## Na3Bi3O8 in Pm
hybrid DFT (HSE06) results
calculated lowest direct bandgap: 2.61 eV

## KCo2O4 in I-4
r2SCAN+U results
calculated lowest direct bandgap: 1.28 eV